Simulation summary

With r2SCAN+rVV10, we obtain for MnNi4Si2Ge4 in I-42m (remark: doubtful: it includes the strain energy of another functional's geometry) a mixing enthalpy with respect to I-42m MnNi4Ge6 and I-42m MnNi4Si6 of -2.278 meV/atom.
Calculations on Ni4MnSi4Ge2 in C2, No. 5 with hybrid DFT (HSE06) (remark: doubtful: it includes the strain energy of another functional's geometry) yield a mixing enthalpy with respect to I-42m MnNi4Ge6 and I-42m MnNi4Si6 of 0.487 meV/atom.